DFT results

| compound | theory | energy from the start [eV] |
|---|---|---|
| Si: silicon with 1 H added and 2 Si removed, in charge state −1, structure 5a677a | PBEsol | -0.55 |